{"compound": "unsupported 6-cation-layer ZrO₂ (-111) slab cleaved from the monoclinic P21/c phase", "system": "bare, doped with 2 In for Zr and 1 O vacancy per 44 Å² cell, dopants in the outermost cation layer", "method": "r2SCAN+rVV10", "remark": "not checked against measurements", "mean In ECoN": 5.35, "average nearest-neighbor bond length of In [Å]": 2.178, "average atoms-in-molecules (AIM) charge on indium [e]": 1.92, "minimum distance between indium atoms [Å]": 3.37, "shortest In–V_O distance [Å]": 2.20, "mean bond-vector change far from the dopant atoms [Å]": 0.01}